DFT results

| Crystal | System | Functional | Remark | Y 3d core-level shift with respect to Y_Zr in the -1 charge state [eV] |
|---|---|---|---|---|
| zircon (ZrSiO4) | phosphorus–yttrium defect pair (P(Si)–Y(Zr)), charge 0, atom: Y with 8 O at 2.22 to 2.44 Å, part of the defect | HSE06 ΔSCF on r2SCAN geometries | such values missed their lab check, which had only other elements | 0.47 |